DFT results

Q: What does MACE-MPA-0 (machine-learned potential) give for La3Cd2Sn2 (Immm, #71)?
A: The θD^el is 186.0 K.

Q: What does DFT (PBEsol) give for NbRuIr2 (P4/mmm, #123)?
A: The θD^el is 462.2 K.

Q: What does DFT (PBEsol) give for V2MoIr (P4/mmm, #123)?
A: The θD^el is 407.3 K.

Task: estimate the DFT (PBEsol) result for CaNiCu2 (R3m).
Answer: θD^el 318.6 K

Task: estimate the DFT (PBEsol) result for Ba2In2O5 (P2_1/c, #14).
Answer: θD^el 180.0 K

Task: estimate the DFT (r2SCAN) result for RbGdIn2I6 (R3, #146).
Answer: θD^el 61.02 K

Q: What does hybrid DFT (HSE06) give for NiTiAl2 (P3m1, #156)?
A: The θD^el is 335.1 K.

Q: What does DFT (PBEsol) give for BaSrSTe (R3m, #160)?
A: The θD^el is 227.9 K.

Task: estimate the DFT (PBEsol) result for CaPd2Pt2Ag (Imm2, #44).
Answer: θD^el 295.3 K

Q: What does rev-vdW-DF2 give for Cd3SnS2Se2 (Cmmm, #65)?
A: The θD^el is 256.5 K.

Task: estimate the DFT (PBEsol) result for Ti2TaCd (Fm-3m).
Answer: θD^el 258.6 K

Q: What does DFT (PBEsol) give for RuPt2Cd (P4/mmm)?
A: The θD^el is 309.7 K.

Q: What does DFT (PBEsol) give for ZrTa2MoB4 (Pmm2, #25)?
A: The θD^el is 633.9 K.

Task: estimate the DFT (PBEsol) result for Cd3Zn3S2Se4 (P3m1, #156).
Answer: θD^el 230.4 K

Q: What does DFT (PBEsol) give for NiTa2O6 (C2/m, #12)?
A: The θD^el is 352.1 K.

Task: estimate the DFT (PBEsol) result for BeZn3TeS3 (R3m, #160).
Answer: θD^el 344.1 K